Calculated properties

TiSnPtSe6 [P3m1], +1.2% isotropic strain within the (0001) plane by r2SCAN+D3(BJ) → strain normal to the (0001) plane -1.381 %
GeSn4C [Cm] by PET-OMAD-S (machine-learned potential) → lowest optical phonon at the zone centre (negative if imaginary) 42.89 cm⁻¹